## monoclinic Rb<sub>2</sub>LaScS<sub>4</sub> [P2/m]
r2SCAN+D3(BJ)-ATM results
static permittivity: 14.9

## orthorhombic SrMgS<sub>4</sub> [I222]
r2SCAN+D3(BJ)-ATM results
static permittivity: 10.3

## tetragonal LaAgOSe [P4/nmm], uniaxially strained by -1% along [001]
r2SCAN+D3(BJ)-ATM results
static permittivity: 20.4

## cubic BeZn<sub>3</sub>S<sub>4</sub> [P-43m]
r²SCAN results
static permittivity: 8.3

## tetragonal LaNaOS [P4/nmm]
r²SCAN results
static permittivity: 21.1

## RbScCdBr6 [P312]
GGA-PBEsol results
static permittivity: 7.9

## hexagonal FrLuS<sub>2</sub> [P6<sub>3</sub>/mmc]
GGA-PBEsol results
static permittivity: 13.3

## RbLiMgSe2 [I-4m2]
GGA-PBEsol results
static permittivity: 9.5

## monoclinic Bi<sub>2</sub>InTe<sub>2</sub>Se<sub>2</sub>Cl [Cm]
GGA-PBEsol results
remark: doubtful
static permittivity: 62.6

## orthorhombic SrZrO<sub>3</sub> [Pnma], +4.5% [010]/[100] shear strain
GGA-PBEsol results
static permittivity: 38.4
experiment: unstrained SrZrO3 (Pnma): static permittivity = 30 (ceramic, at 11 GHz)

## trigonal BaSr<sub>2</sub>Al<sub>2</sub>MoO<sub>9</sub> [P-3m1]
r²SCAN results
static permittivity: 29.1

## trigonal Cs<sub>2</sub>Y<sub>2</sub>S<sub>3</sub>Te [P3m1], -3% isotropic strain within the (0001) plane
r²SCAN results
static permittivity: 11.6